Formula & Symmetry & Case & Method & Remark & Result \\
\hline
Fe2PtPd3Ir2 & Pmmm & - & PET-OMat-S (machine-learned potential) & - & lowest Γ-point phonon frequency excluding acoustic modes (imaginary reported as negative) 77.67 cm⁻¹ \\
C4H8I4Sn & P-421c & +0.5% biaxial strain in the (110) plane & rVV10 & - & calculated E$_g$ 2.70 eV \\
Ag$_2$HgSnSTe$_3$ & Cm & under biaxial strain of +0.8% in the (010) plane & GGA-PBEsol & - & volume 30.6 Å3/atom \\
Ag$_7$Cu intermetallic & Fmmm & - & HSE06 & - & calculated E$_g$ 0.00 eV \\
calcium tin selenide (Ca$_2$SnSe$_4$) & Cmmm & - & evGW@r2SCAN & - & calculated minimum direct energy gap 1.879 eV; median optical transition energy E$_{med}$ 6.747 eV \\
V$_2$Mo intermetallic & P6$_3$/mmc & - & LDA & doubtful: the average over energy may be far from the value at the Fermi level itself, and can even change the other way & DOS near E$_F$ (about ±0.4 eV) 1.040 states/eV per atom \\
molybdenum phosphide (MoP$_2$) & Cmc2$_1$ & +1.5% strain along the [100] axis, no transverse cell relaxation & vdW-DF-cx & - & DOS near E$_F$ (about ±0.2 eV) 0.181 states/eV per atom \\
scandium niobium oxide (ScNb$_2$O$_6$) & P2$_1$ & - & r²SCAN & - & formation energy from the elements -3.18 eV per atom \\